First-principles data

formula, symmetry, functional, remark, enthalpy of formation [eV/atom], measured
SrOsFeO6, No. 162, mBEEF, not the ground state; doubtful: it includes the strain energy of another functional's geometry, -1.64, -
cubic K2SnCl6, Fm-3m, SCAN, doubtful: it includes the strain energy of another functional's geometry, -1.70, "formation enthalpy -1518 kJ/mol (single crystal, 298 K)"
C14H8Se2, No. 14, HSE06+D3(BJ), -, 0.08, -
Sc2Ru4GaTl, No. 123, AM05, doubtful: it includes the strain energy of another functional's geometry, -0.18, -
Sc4CP2, No. 139, r2SCAN+SOC, -, -1.13, -
MgAgGaTe3, No. 8, PBEsol+D3, doubtful: it includes the strain energy of another functional's geometry, -0.37, -
Y2AuCu, No. 26, BLYP, doubtful: it includes the strain energy of another functional's geometry, -0.65, -
MgS, P3m1, vdW-DF-cx, doubtful: it includes the strain energy of another functional's geometry, -1.54, MgS (Fm-3m): formation enthalpy -346 kJ/mol (298.15 K)
Ru2Ag2Co, No. 160, DFT (PBEsol), -, 0.26, -
Ba2CoZnN, No. 123, DFT (PBEsol), -, -0.34, -
Ba2Cu2CoO2Se2, No. 139, AM05, doubtful: it includes the strain energy of another functional's geometry, -1.22, -
Pt4GeTe5, No. 166, DFT (PBEsol), -, -0.16, -